formula & system & theory & remark & E_mix (reference: CrI₃ and CrBr₃ sheets of the same type) [meV per atom] \\
\hline
Cr₂IBr₅ & 2D form & r²SCAN & doubtful: it includes the strain energy of another functional's geometry & 4.690 \\